an amorphous SiO₁.₂₂N₀.₅₂/GaN stack was studied in DFT-r2SCAN (remark: a learned potential made the glass), where its dielectric layer mass density equals 2.41 g/cm3 and its gate dielectric optical permittivity ε_opt equals 2.59. Within DFT-r2SCAN, amorphous Ti0.8Hf0.2O2 on 4H-SiC (remark: a learned potential made the glass) is found to have a dielectric layer mass density of 4.50 g/cm3 and a gate dielectric optical permittivity ε_opt of 4.67. amorphous La0.6Y0.4O1.5 on 4H-SiC was studied in DFT-r2SCAN (remark: a learned potential made the glass), where its dielectric layer mass density equals 5.68 g/cm3 and its gate dielectric optical permittivity ε_opt equals 4.06. an amorphous Si₀.₆Sc₀.₄O₁.₈/4H-SiC stack was studied in DFT-r2SCAN (remark: a learned potential made the glass), where its dielectric layer mass density equals 2.68 g/cm3 and its gate dielectric optical permittivity ε_opt equals 2.72. Within DFT-r2SCAN, an amorphous Si₀.₇P₀.₃O₁.₈₄N₀.₂/GaN stack (remark: a learned potential made the glass) is found to have a dielectric layer mass density of 2.26 g/cm3 and a gate dielectric optical permittivity ε_opt of 2.24. amorphous LaTaO4 on 4H-SiC was studied in DFT-r2SCAN (remark: a learned potential made the glass), where its dielectric layer mass density equals 6.99 g/cm3 and its gate dielectric optical permittivity ε_opt equals 4.05. an amorphous Al₀.₅B₀.₅O₀.₆N₀.₆/GaN stack was studied in DFT-r2SCAN (remark: a learned potential made the glass), where its dielectric layer mass density equals 2.33 g/cm3 and its gate dielectric optical permittivity ε_opt equals 2.92. Within DFT-r2SCAN, an amorphous Ta₀.₈Zr₀.₂O₂.₄/4H-SiC stack (remark: a learned potential made the glass) is found to have a dielectric layer mass density of 6.54 g/cm3 and a gate dielectric optical permittivity ε_opt of 4.00. amorphous Si0.5Zr0.5O1.45N0.36 on 4H-SiC was studied in DFT-r2SCAN (remark: a learned potential made the glass), where its dielectric layer mass density equals 3.78 g/cm3 and its gate dielectric optical permittivity ε_opt equals 3.59. Within DFT-r2SCAN, an amorphous Al₀.₈Ho₀.₂O₁.₅/GaN stack (remark: a learned potential made the glass) is found to have a dielectric layer mass density of 4.21 g/cm3 and a gate dielectric optical permittivity ε_opt of 2.87. Within DFT-r2SCAN, amorphous Al0.7B0.3O0.6N0.6 on GaN (remark: a learned potential made the glass) is found to have a dielectric layer mass density of 2.62 g/cm3 and a gate dielectric optical permittivity ε_opt of 3.17. Within DFT-r2SCAN, an amorphous Er₀.₅Ta₀.₅O₁.₇₁N₀.₁₉/4H-SiC stack (remark: a learned potential made the glass) is found to have a dielectric layer mass density of 8.36 g/cm3 and a gate dielectric optical permittivity ε_opt of 4.16. Within DFT-r2SCAN, amorphous Hf0.7Al0.3O1.85 on GaN (remark: a learned potential made the glass) is found to have a dielectric layer mass density of 7.59 g/cm3 and a gate dielectric optical permittivity ε_opt of 3.76. amorphous Si0.6Al0.4O1.8 on 4H-SiC was studied in DFT-r2SCAN (remark: a learned potential made the glass), where its dielectric layer mass density equals 2.33 g/cm3 and its gate dielectric optical permittivity ε_opt equals 2.23. an amorphous La₀.₇P₀.₃O₁.₈/4H-SiC stack was studied in DFT-r2SCAN (remark: a learned potential made the glass), where its dielectric layer mass density equals 5.14 g/cm3 and its gate dielectric optical permittivity ε_opt equals 3.42. an amorphous YO₁.₀₉N₀.₂₇/4H-SiC stack was studied in DFT-r2SCAN (remark: a learned potential made the glass), where its dielectric layer mass density equals 4.86 g/cm3 and its gate dielectric optical permittivity ε_opt equals 4.31. Within DFT-r2SCAN, amorphous Al0.9Nd0.1O0.91N0.39 on GaN (remark: a learned potential made the glass) is found to have a dielectric layer mass density of 3.38 g/cm3 and a gate dielectric optical permittivity ε_opt of 3.28. Within DFT-r2SCAN, an amorphous Al₀.₆Sn₀.₄O₁.₂₄N₀.₃₁/GaN stack (remark: a learned potential made the glass) is found to have a dielectric layer mass density of 4.43 g/cm3. an amorphous Mg₂Nb₂O₇/4H-SiC stack was studied in DFT-r2SCAN (remark: a learned potential made the glass), where its dielectric layer mass density equals 3.90 g/cm3 and its gate dielectric optical permittivity ε_opt equals 3.60. an amorphous Ca₀.₈B₀.₂O₁.₁/GaN stack was studied in DFT-r2SCAN (remark: a learned potential made the glass), where its dielectric layer mass density equals 2.74 g/cm3 and its gate dielectric optical permittivity ε_opt equals 2.97. an amorphous Si₀.₈B₀.₂O₁.₃₈N₀.₃₅/GaN stack was studied in DFT-r2SCAN (remark: a learned potential made the glass), where its dielectric layer mass density equals 2.25 g/cm3 and its gate dielectric optical permittivity ε_opt equals 2.36. Within DFT-r2SCAN, an amorphous Hf₀.₈Mg₀.₂O₁.₈/GaN stack (remark: a learned potential made the glass) is found to have a dielectric layer mass density of 8.25 g/cm3 and a gate dielectric optical permittivity ε_opt of 3.93. Within DFT-r2SCAN, an amorphous Sc₀.₆B₀.₄O₁.₅/4H-SiC stack (remark: a learned potential made the glass) is found to have a dielectric layer mass density of 2.78 g/cm3 and a gate dielectric optical permittivity ε_opt of 3.12. amorphous Ga2Zr2O7 on 4H-SiC was studied in DFT-r2SCAN (remark: a learned potential made the glass), where its dielectric layer mass density equals 4.96 g/cm3 and its gate dielectric optical permittivity ε_opt equals 3.83.